First-principles data

DD-PBE0 on HSE06 geometries gives S on C's site in C in Fd-3m (charge +1, spin 1/2, about C3v symmetry, nucleus: C with 4 C at 1.54 to 1.56 Å, 2.83 Å from the atom with the most spin, mean of 3 alike) an isotropic ¹³C hyperfine coupling a of 12.6 MHz, an axial ¹³C hyperfine coupling b (A∥ = a + 2b) of 0.89 MHz and a net spin on the atom (in its Voronoi cell) of 0.006 electrons. DD-PBE0 on HSE06 geometries gives Mg on Si's site next to Sc on Si's site in 4H-SiC in P63mc (4H polytype, charge +1, spin 2, on the hexagonal site of Si and the quasi-cubic site of Si, about Cs symmetry, nucleus: C with 2 Si at 1.82 Å, 1 Mg at 2.09 Å and 1 Sc at 2.16 Å, 3.3 Å from the atom with the most spin) (remark: the ground state is unsure) an isotropic ¹³C hyperfine coupling a of 6.85 MHz, an axial ¹³C hyperfine coupling b (A∥ = a + 2b) of 11.4 MHz and a net spin on the atom (in its Voronoi cell) of 0.535 electrons.